Formula  Symmetry  Theory  Volume per atom [Å³/atom]
rhombohedral NiF3  R-3c, No. 167  PBE  11.3